Computed values

trigonal SrSiTeO6 (P312)
functional: r2SCAN+rVV10
shear modulus G: 65 GPa
Young's modulus: 166 GPa

(010)-oriented orthorhombic Y3ReC3 surface (Cmcm)
functional: r2SCAN+rVV10
γ_surf: 1.5 J/m²

rhombohedral ZrTi15S32 (R-3m)
functional: r2SCANh
ΔE_f: -1.5 eV/atom

trigonal BiGeTe3 (P-31m)
functional: HSE
computed direct band gap: 0.83 eV
computed electronic band gap E_g with SOC included: 0.15 eV

rhombohedral Ho2Ni3Ir (R-3m), neutral vacant nickel site
functional: r²SCAN
remark: 4f moments left out
change in total supercell magnetisation on introducing a vacancy: 0.00 Bohr magnetons

orthorhombic Sr2Cu2In (Immm)
functional: r2SCAN+rVV10
ΔE_f: -0.2 eV/atom

tetragonal SrAl4 (I4/mmm), nitrogen interstitial
functional: r²SCAN
E_bind (single N interstitial): 1.05 eV
lattice volume expansion due to a single nitrogen interstitial: 2.5 Å3

monoclinic MnGa35N36 (Cm)
functional: HSE
computed band gap: 1.4 eV